Simulation summary

crystal  system  theory  remark  quadrupole coupling C_Q of ¹¹⁵In [MHz]
amorphous InGaZnO4  In atom (bonded to 6 O; 3.65 Å from the defect) at an O vacancy holding two H (charge 0; as two H on metals; the missing O was bonded to 3 In and 1 Zn; nearest metals In at 2.1 Å, In at 2.3 Å, Zn at 2.3 Å, In at 2.4 Å and Zn at 2.9 Å)  LAK on r²SCAN geometries  such values missed their lab check, which had only other elements; a learned potential made the glass; includes a lasting rearrangement of the glass  -326